Calculated properties

Formula	Space group	Case	Method	Remark	Ge 2p ΔBE (initial state, defective minus perfect crystal, 3-atom average at 2.5 Å from the defect center) [eV]	Defect-induced change in the 2p binding energy of one germanium atom 2.8 Å from the center of the defect (initial-state model, relative to the perfect crystal) [eV]	Ge 2p ΔBE (initial state, defective minus perfect crystal, 3-atom average at 3.8 Å from the defect center) [eV]	Ge 2p ΔBE (initial state, defective minus perfect crystal, 3-atom average at 5.5 Å from the defect center) [eV]
zinc-blende SiGe	F-43m	Nb on Si's site, an ordered alloy, charge +1	r²SCAN	such values missed their lab check; one k-point can split like atoms by about 0.3 eV	0.03	0.43	0.32	0.37